With r2SCAN+SOC, we obtain for the (111) surface plane of La3Sb (Pm-3m, No. 221) (8.5 Å film) a work function of 2.85 eV.
With r2SCAN+rVV10, we obtain for the (100) surface of Ni3Si (I4/mmm) (5.2 Å film) a work function of 4.92 eV.
With r2SCAN+SOC, we obtain for the (100) surface plane of Ba3Sr2Pd (Immm, No. 71) (8.7 Å film) a work function of 2.44 eV.
Calculations on the (100) surface plane of Zr3CoGe2 (Pnma, No. 62) (16.0 Å film) with r²SCAN yield a work function of 4.05 eV.
With vdW-DF3-opt1, we obtain for the (100) surface plane of HfCuGe2 (P4/nmm, No. 129) (3.8 Å film) a work function of 4.63 eV.
Calculations on the (100) surface of La2Ni2In (P4/mbm) (3.8 Å film) with PBEsol yield a work function of 2.49 eV.
With LDA, we obtain for the (110) surface plane of W4Pt5Cu (P4/mmm, No. 123) (7.7 Å film) a work function of 4.82 eV.
With LDA, we obtain for the (101) surface plane of MgSc4Al5 (P4/mmm, No. 123) (9.3 Å film) a work function of 3.73 eV.
With LDA, we obtain for a 2D form of Mn2Ga2Se5 (P-3m1, No. 164) (2 layers) (remark: not the ground state) a work function of 4.09 eV.
With PBEsol, we obtain for the (001) surface plane of LaPt2Ge (Pnma, No. 62) (8.8 Å film) a work function of 3.36 eV.
With PBEsol, we obtain for a (010) thin film of ScZrZn3 (about 13 Å thick (on the ordered crystal's own axes), with Lu for the outermost Sc) a work function of 2.93 eV.
With rVV10, we obtain for a 2D form of Bi3S4 (R-3m, No. 166) (2 layers) (remark: doubtful) a work function of 5.02 eV.